DFT results

[PET-OMat-S (machine-learned potential)] Ru7Ge2Si5 in P4/mmm: GH = 104.2 GPa, Hill Young's modulus EH = 272.6 GPa, elastic constant C11 = 464.5 GPa, elastic constant C12 = 120.3 GPa, elastic constant C13 = 129.7 GPa, elastic constant C33 = 439.5 GPa
[r2SCAN meta-GGA] Fe3AlSi2 in P4/mmm: electronic DOS in a window of about ±0.2 eV centered on the Fermi energy = 0.547 states/eV per atom
[HISS] RbSnInCl6 in P312, (11-20) face, 10.6 Å film: computed band gap = 4.62 eV
[r2SCAN meta-GGA] Fr2TlTaO4 in Imm2, neutral Tl antisite on the Ta site (Tl_Ta), 32-atom cell: total spin magnetic moment of the cell = 2 μ_B, maximum local spin moment = 0.464 μ_B
[HSE06 hybrid DFT] Fe3Co4, (001) film, about 10 Å thick ({100} on the underlying cubic axes), with Mn for the outermost Co: magnetic moment per atom = 2.96 μB/atom
[r2SCAN+rVV10] Cu2B2S3Se in C2, P substituting for S (site 2 of 2), 1 in 12: total spin magnetic moment of the cell = 0.943 μ_B, maximum local spin moment = 0.151 μ_B
[r2SCAN meta-GGA] SnMoTe4 in P-6m2 (remark: doubtful): electronic DOS in a window of about ±0.4 eV centered on the Fermi energy = 0.374 states/eV per atom
[mTASK] In2S3 in Cm, sheet, 3 layers (remark: doubtful): ionization potential = 6.56 eV
[DFT (PBEsol)] TiAgIn in C2/m, (001) face, 9.6 Å film (remark: doubtful: a label or description may not fit the structure that was computed): electronic DOS in a window of about ±0.2 eV centered on the Fermi energy = 0.757 states/eV per atom, degree of spin polarisation around EF = 1.42 %, maximum local spin moment = 1.098 μ_B
[rMS-RPBEl] CuCN2 in Cmcm, sheet, 1 layer (remark: doubtful: it includes the strain energy of another functional's geometry): formation enthalpy = 0.52 eV atom⁻¹
[HSE12s] Ta2NbIr in P42/mmc: electronic DOS in a window of about ±0.4 eV centered on the Fermi energy = 0.431 states/eV per atom
[HSE06 hybrid DFT] AgGeAsO5 in C2/c, neutral As monovacancy (V_As), 32-atom cell (remark: doubtful): computed largest energy gap near the Fermi level = 1.244 eV
[r2SCAN meta-GGA] ordered Si0.5Ge0.5 in P21/m, (010) face, 5.9 Å film, hydrogen-capped: E_vac − E_CBM = 3.10 eV
[HSE06 hybrid DFT] Zr2TiN in P63/mmc, (11-20) surface, 4.8 Å film: electronic DOS in a window of about ±0.2 eV centered on the Fermi energy = 0.627 states/eV per atom
[r2SCAN+SOC] Hf2Ta2C3N in Pmmm, neutral Ta antisite on the Hf site (Ta_Hf) (next to 4 C and 2 N), 32-atom cell: electronic DOS in a window of about ±0.4 eV centered on the Fermi energy = 0.245 states/eV per atom
[HSE06 hybrid DFT] AgRh3NiPt4 in Fmm2 (remark: doubtful): V/N = 14.7 Å3/atom
[r2SCAN meta-GGA] La3Te4 in I-43d, S substitutional on Te (S_Te), 1 in 16: electronic DOS in a window of about ±0.4 eV centered on the Fermi energy = 0.781 states/eV per atom
[r2SCAN0] vanadium oxydifluoride (VOF2) in P21/c, Cl substitutional on O (Cl_O), 1 in 8 (remark: doubtful): computed largest energy gap near the Fermi level = 4.608 eV
[PET-OMat-S (machine-learned potential)] VGa3 in I4/mmm (remark: without LO-TO splitting): highest Γ-point phonon frequency = 240 cm⁻¹
[DFT-LDA] VCoNi2Si5 in Imm2, (010) face, 7.6 Å film: work function φ = 4.98 eV
[DFT (PBEsol)] TaRu2 in Fd-3m: electronic DOS in a window of about ±0.4 eV centered on the Fermi energy = 1.141 states/eV per atom
[HSE06 hybrid DFT] Co3Cu3S8 in R-3m, neutral Cu antisite on the Co site (Cu_Co), 28-atom cell: electronic DOS in a window of about ±0.4 eV centered on the Fermi energy = 0.352 states/eV per atom
[HSE06 hybrid DFT] ordered Hf0.6Ti0.4Se2, nanosheet: ionization potential = 5.83 eV
[BEEF-vdW] Ti2MnIr2CoAl2 in P-4m2, Re substitutional on Mn (Re_Mn), 1 in 4 (remark: doubtful): electronic DOS in a window of about ±0.4 eV centered on the Fermi energy = 0.461 states/eV per atom, degree of spin polarisation around EF = 50.27 %, total spin magnetic moment of the cell = 0.280 μ_B, maximum local spin moment = 0.820 μ_B